Computed values

hexagonal ScNbB4 [No. 191] by r²SCAN => ρ 5.27 g/cm³, cohesion energy 6.81 eV atom⁻¹, density of states at the Fermi level 0.15 per eV per atom